{"formula": "Ni2DyAs2", "sg": "I4/mmm", "xc": "PBEsol", "mean atomic volume [Å³ per atom]": 15}
{"formula": "NiMg2O3", "sg": "C2/m", "xc": "r2SCAN+U", "mean atomic volume [Å³ per atom]": 9}
{"formula": "ZrHf2B6", "sg": "P6/mmm", "xc": "r2SCAN", "mean atomic volume [Å³ per atom]": 10}
{"formula": "beryllium chromite (BeCr2O4)", "sg": "Pnma", "xc": "r2SCAN+U", "mean atomic volume [Å³ per atom]": 9}
{"formula": "SnCdNa2S4", "sg": "I-4", "xc": "HSE06", "mean atomic volume [Å³ per atom]": 27}
{"formula": "Mg2GdCa", "sg": "Fm-3m", "xc": "r2SCAN+rVV10", "mean atomic volume [Å³ per atom]": 29}
{"formula": "PdMoZr2", "sg": "P4/mmm", "xc": "r2SCAN", "mean atomic volume [Å³ per atom]": 19}
{"formula": "Mo6BiGd3O24", "sg": "P1", "xc": "r2SCAN", "mean atomic volume [Å³ per atom]": 14}